First-principles data

O2 on 3/4 ML O/Nb(110) was studied in HSE06 (VASP), where its E_act (O2 diss.) equals 0.03 eV, its dissociative adsorption energy of O2 equals -7.14 eV and its initial work function before O2 adsorbs equals 5.45 eV. Within r2SCAN (our DFT code, on a learned potential's structure, mesh ang: 32), the B-doped Rh Σ11(113) GB (tight substitutional site) is found to have a GB segregation energy E_seg per defect of -0.33 eV and a grain boundary formation energy of 0.0500 J m-2. atomic oxygen on the Tc monolayer supported on Au(111) at a strain of -0.5% was studied in HSE06 (our DFT code, free layers: 2, k points: 12, layers: 4), where its adsorption energy of atomic oxygen at 1/4 monolayer coverage equals -4.53 eV, its ΔE_ads(O, 1/4 → 1/2 ML) equals -4.15 eV and its change in work function at a coverage of 1/4 monolayer equals -0.48 eV. oxygen on +3%-strained Ti_ML/Pt/Pd(111) was studied in RPA (VASP, free layers: 2, k points: 12, layers: 4), where its adsorption energy of atomic oxygen at 1/4 monolayer coverage equals -6.26 eV. Within r2SCAN, a Σ17(530) molybdenum grain boundary with carbon segregated to interstitial site 1 is found to have a GB segregation energy E_seg per defect of -2.24 eV, a grain boundary formation energy of 0.83 J m-2, an excess volume per unit area of 0.308 angstrom and an area-specific resistance (ASR) of 0.807 fΩ m². Within r2SCAN, sample 15 of the contact of amorphous Ti0.50Si0.50 on silicon with Si replaced by Sb at plane 2, site 1 (4 Si neighbours) is found to have a volume change on adding the dopant of 8.19 Å3, a remaining energy difference once the dopant is removed of 0.00011 eV and a residual volume change after dopant removal (absolute value) of 0.025 Å3. the Si0.5Ge0.5/amorphous Ti0.50(Si,Ge)0.50 interface (sample 13) with B in place of Si at site 1 of layer 1 (neighboring atoms: 2 Ge and 2 Si) was studied in r2SCAN (VASP, relaxed, k points: 4), where its segregation energy ΔE_seg vs. bulk equals -0.48 eV, its change in electron Schottky barrier height equals 0.09 eV and its volume change on adding the dopant equals -10.5 Å3. Within CCSD(T) at the basis limit, H3C-SiH3 bond activation by insertion of AlH is found to have an E(TS) − E(separated reactants) for insertion of 127.79 kJ/mol, a net energy change from reactants to products of -114.70 kJ/mol and an ET − ES of the attacking species of 186.93 kJ/mol. Within r2SCAN (VASP, unrelaxed), P for Si in plane 4 (site 7, with 4 Si as neighbours) at a contact of amorphous Ti0.50Si0.50 on Si, wide sample 5 is found to have a segregation energy ΔE_seg vs. bulk of -0.38 eV and a change in electron Schottky barrier height of -0.498 eV. the C-doped a-Ti0.50(Si,Ge)0.50/Si0.5Ge0.5 contact (wide-cell sample 9, dopant on Ge site 5 in plane 2, with 3 Ge and 1 Si neighbors) was studied in r2SCAN (VASP, relaxed), where its segregation energy ΔE_seg vs. bulk equals 0.37 eV, its change in electron Schottky barrier height equals 0.026 eV and its volume change on adding the dopant equals -14.4 Å3. Within MP2 (PySCF, basis: jun-cc-pV(Q+d)Z), C2H4 leaving F3Si-CH2CH2F is found to have a reaction barrier height ΔE‡ of 1.263 eV. S migration along the Si⁰–Si²⁺–O path at the Si(001)/SiO2 interface (model B, entry 45, Si–Si bond length 2.33 Å, Si–O–Si bond angle 149°) was studied in HSE06 (VASP, on relaxed structures, fock grid: Normal, hybrid on mesh: True), where its migration energy barrier equals 2.72 eV. an elementary germanium diffusion step from O to O past Si⁴⁺ at the interface of SiO2 with (001)-oriented silicon (structural model A, site 19, Si-O-Si bridges of 144° and 155°) was studied in HSE06 (VASP, on relaxed structures, cutoff ev: 600, fock grid: Normal, force limit: 0.015, spin orbit: False), where its reaction energy ΔE for the diffusion step equals 1.24 eV. the Ru (11-23) grain boundary (structure 2) with vacancies at both the loose and tight sites was studied in r2SCAN (our DFT code, on a learned potential's structure, mesh ang: 32), where its GB segregation energy E_seg per defect equals -1.61 eV and its grain boundary formation energy equals 3.558 J m-2. Within HSE06+SOC, substitutional As on Ge site 6 (7 Ti, 1 Ge and 1 Si neighbors) in the amorphous Ti0.50(Si,Ge)0.50 contact film on Si0.5Ge0.5 (sample 4) is found to have a segregation energy ΔE_seg vs. bulk of -1.25 eV and a change in electron Schottky barrier height of 0.03 eV. a Σ27(552) grain boundary in Mo with C in hole 2 and S for its tight atom was studied in r2SCAN (VASP, on a learned potential's structure, grain ang: 15, mesh ang: 32, relaxed ang: 10), where its GB segregation energy E_seg per defect equals -2.37 eV. a Σ5(210) grain boundary in copper with carbon segregated to interstitial site 1 was studied in r2SCAN (our DFT code, on a learned potential's structure, grain ang: 15, mesh ang: 56), where its GB segregation energy E_seg per defect equals -0.78 eV. Within HSE06 (our DFT code, free layers: 2, k points: 12, layers: 4), oxygen on a monolayer of Re on Ir on Re(0001) at +6% strain is found to have an adsorption energy E_ads of the O added between 1/2 and 1 ML of -3.41 eV. molecular H2(H3SiO)Si-OSiH3 was studied in CCSD(T) (Psi4, basis: cc-pV(T+d)Z), where its energy change on reaction with one CF radical equals -1.801 eV. sample 4 of the contact of amorphous Ti0.50(Si,Ge)0.50 on Si0.5Ge0.5 with Ge replaced by In at plane 4, site 3 (1 Ge and 3 Si neighbours) was studied in r2SCAN, where its volume change on adding the dopant equals 3.94 Å3, its remaining energy difference once the dopant is removed equals 0.00054 eV and its residual volume change after dopant removal (absolute value) equals 0.46 Å3. a Σ27(552) tungsten grain boundary (second variant) with fluorine and hydrogen replacing the host atoms at the large-volume and small-volume sites respectively was studied in r2SCAN, where its GB segregation energy E_seg per defect equals -0.78 eV, its grain boundary formation energy equals 2.27 J m-2, its excess volume per unit area equals 0.869 angstrom and its area-specific resistance (ASR) equals 1.771 fΩ m². Within HSE06+SOC, substitutional B on Si site 1 (4 Si neighbors) in the film of the amorphous Ti0.33Si0.67/Si contact (sample 3) is found to have a segregation energy ΔE_seg vs. bulk of -0.45 eV and a change in electron Schottky barrier height of 0.330 eV. oxygen on a monolayer of Mo on W(110), after 1000 L of O2 at 250 K was studied in kinetic Monte Carlo on r2SCAN (VASP), where its atomic oxygen coverage Θ equals 1 ML. Si moving around site 19 by the CH2-Si⁴⁺-O route (one O replaced by CH2, 145° and 144° Si-O-Si bridges) in model B of the SiO2-on-Si(001) interface was studied in HSE06 (CP2K, on relaxed structures), where its reaction energy ΔE for the diffusion step equals 1.89 eV.